Cu8In [I4/mmm] / HSE06 / calculated bandgap: 0.00 eV
Cd2SnSeS3 [P1] / HSE06 / calculated bandgap: 2.18 eV